DFT results

Formula	Symmetry	System	Functional	Remark	Result
(001) GaKSe<sub>2</sub> surface	C2/c, monoclinic	16.1 Å thick film	r2SCAN+rVV10	-	EA 2.66 eV
(11-20) GaBAs<sub>2</sub> surface	P3m1, trigonal	14.6 Å thick film	r2SCAN meta-GGA	-	surface energy γ 0.37 J/m²
Mn2GeO4	Pbam	-	DFT-LDA	not the ground state	magnetic moment 1.41 μB/atom
ZrS<sub>2</sub>I<sub>2</sub>	-	Br<sub>I</sub> in a sheet, 1/12 substitution	HLE17	-	ionization potential (IP) 7.68 eV